DFT results

amorphous Ga-Zn oxide (Ga:Zn = 1:5), O atom (neighbours Zn at 1.91 Å (which has 4 O), Zn at 1.95 Å (4 O), Zn at 1.99 Å (4 O), Zn at 2.05 Å (4 O)), defect-free, quenched sample 7 | HSE06 ΔSCF on r2SCAN geometries (remark: not checked against measurements; a learned potential made the glass) | O 1s core-level binding energy shift relative to the O average in the defect-free film: 0.02 eV